Q: What does PBEsol ΔSCF on r2SCAN+rVV10 geometries give for a surface Rh atom (bonded to 9 Rh, and to Si of the adsorbate; 0.1 Å above the adsorbate-free surface's top heavy atom) beside reacted SiMe2Cl2 (split into C2H6ClSi (on Rh) and Cl (on Rh)) on bare Rh(111) (coverage 1.01 per nm²) (remark: its lab check passed, but had no case like this; other products may be lower)?
A: The Fermi-referenced Rh 3d5/2 XPS binding energy calibrated to a single measured peak is 307.02 eV and the Rh 3d5/2 BE shift from the substrate signal is -0.20 eV.